First-principles data

cyclo[C(O)CHCH2CHCHCHCHCH] adsorbed on Rh(100)
functional: rev-vdW-DF2
remark: this method missed its lab check
formation energy (against H2O(g), CH4(g) and H2(g)): 6.32 eV

germanium vacancy close to the Ge(001)/Al2O3 interface, 3.3 Å deep on the Ge side of interface 1, upper Ge(001)/Al2O3, 4-fold Ge-bonded site, Fermi level at the valence-band maximum of Ge, relative to Ge
functional: DFT-r2SCAN
remark: one site in one model; includes a wider rearrangement of the stack; its rebonding leaves an atom further out short of a bond; not converged with the cell's size; not checked against measurements
formation energy (charge 0): 1.68 eV

CH3CH2O on CO/Ir(111) at a precoverage of 7.8 CO/nm², periodic surface cell of 1.03 square nanometres
functional: optB88-vdW//rev-vdW-DF2
remark: the same calculation in rev-vdW-DF2 missed its lab check on clean surfaces
formation energy (against CH4(g), H2O(g) and H2(g)): 1.57 eV
change in adsorption energy from the clean surface (positive if weaker): 0.17 eV

atomic N adsorbed on Ru(0001) precovered with 4.9 C2H5 per nm², 1.02 nm² cell
functional: optB88-vdW//rev-vdW-DF2
remark: the same calculation in rev-vdW-DF2 missed its lab check on clean surfaces; the layer has a lower arrangement that the search missed; the search may have missed a lower arrangement of the layer
formation energy (against NH3(g) and H2(g)): -0.33 eV
change in adsorption energy from the clean surface (positive if weaker): 0.05 eV

CH3C(CH)CH3 on Si-terminated Mo5Si3(110)
functional: RPBE//rev-vdW-DF2
remark: the same calculation in rev-vdW-DF2 missed its lab check
formation energy (against CH4(g) and H2(g)): 3.96 eV

interstitial O in amorphous In-Ga-Zn oxide (In:Ga:Zn = 2:1:2), at a site where it rests at charge 0 as a peroxide ion, with O bonded to Zn at 2.00 Å, In at 2.14 Å, and O bonded to Zn at 1.93 Å, In at 2.27 Å, Fermi level at the conduction band minimum, against ½O2
functional: DFT-r2SCAN
remark: a learned potential made the glass; not checked against measurements, and a related check on crystals missed; one site in one model; includes a lasting rearrangement of the glass
formation energy (charge -2): 0.03 eV

Mo(NH3)(PF3)3 adsorbed on the Mo/N-terminated (001) surface of β-Mo2N
functional: optB88-vdW//rev-vdW-DF2
remark: the same calculation in rev-vdW-DF2 missed its lab check; some starts fell apart, so it may be short-lived
formation energy (against Mo(s), HF(g), PH3(g), NH3(g) and H2(g)): -8.63 eV

Al(CH3)2 on Al-terminated RuAl(100) with a preadsorbed PF3 density of 1.9 × 10¹⁴ cm⁻², periodic surface cell of 1.07 square nanometres
functional: optB88-vdW//rev-vdW-DF2
remark: the same calculation in rev-vdW-DF2 missed its lab check on clean surfaces
formation energy (against Al(s), CH4(g) and H2(g)): 0.18 eV
change in adsorption energy from the clean surface (positive if weaker): -0.51 eV